Computed values

1. gaseous ZrH(vinyl)3⁻, doublet, rearranged, anion of: hydridotrivinylzirconium: ωB97X-D3(BJ) closest Zr-H distance 1.946 Å, closest Zr-C distance 2.191 Å